{"compound": "ClV⁺ center in 3C-SiC with a side Sn atom and a back Ge atom under (+0.3, +2, −2)% strain", "method": "PBE spin-spin tensor", "axial ZFS parameter [MHz]": 1527}